formula & space group & system & method & result \\
\hline
HfTi2Ge3F18 & P-1, no. 2 & - & r²SCAN & net magnetic moment 0.0 μB/atom \\
NO2 & Pnma & (101) surface & r2SCAN+rVV10 & surface energy 0.1 J/m2 \\
BiAlO3 & Cc, no. 9 & - & r²SCAN & volume 15 Å³/atom \\
beryllium difluoride & P4_2/nmc, no. 137 & - & r2SCAN0 & theoretical band gap 11.8 eV \\